## (110)-oriented cubic ScCoPtGa surface (space group F4̄3m), d_slab = 8.7 Å
r2SCAN meta-GGA results
remark: doubtful: it includes the strain energy of another functional's geometry
surface formation energy: 1.59 J/m2

## Mg2Zn3SSe4 (space group Imm2), (100) surface, 8.0 Å film
PET-OMat-S (machine-learned potential) results
surface formation energy: 0.36 J/m2

## Ti2Pt2InBi (space group I-42d), (110) surface, 8.8 Å film
r2SCAN meta-GGA results
surface formation energy: 1.56 J/m2

## Zr3AlN (space group Cmcm), (110) surface, 6.4 Å film
r2SCAN meta-GGA results
surface formation energy: 2.13 J/m2

## Pd5Ag7 (space group C2/m), (100) surface, 19.3 Å film
r2SCAN meta-GGA results
surface formation energy: 1.30 J/m2

## (112̄0)-oriented rhombohedral Y₂SnC surface (space group R3̄m), d_slab = 7.2 Å
r2SCAN+D3(BJ) results
surface formation energy: 1.43 J/m2

## Hg2Zn3S5 (space group Imm2), (100) surface, 7.8 Å film
GAM results
remark: doubtful: it includes the strain energy of another functional's geometry
surface formation energy: 0.26 J/m2

## (110)-oriented thortveitite-type calcium pyroarsenate surface (space group C2/m), d_slab = 11.1 Å
r2SCAN meta-GGA results
remark: doubtful: the cells may differ in a second way, such as a distortion that only some of them made, so their differences needn't come from the stated change
surface formation energy: 0.58 J/m2

## (100)-oriented tetragonal MgAg₂GeTe₄ surface (space group I4̄2m), d_slab = 12.7 Å
DFT (PBEsol) results
surface formation energy: 0.42 J/m2

## monoclinic calcium peroxide (CaO₂) (space group C2/c), (010) face, d_slab = 3.5 Å
DFT-LDA results
remark: doubtful: it includes the strain energy of another functional's geometry
surface formation energy: 1.07 J/m2

## Sc3Au2CuZn3 (space group P-62m), (10-10) surface, 12.2 Å film
HSE06 hybrid DFT results
remark: doubtful: it includes the strain energy of another functional's geometry
surface formation energy: 1.59 J/m2

## (001)-oriented monoclinic MgHf₂S₄ surface (space group C2/m), d_slab = 11.0 Å
PET-OMat-S (machine-learned potential) results
surface formation energy: 1.55 J/m2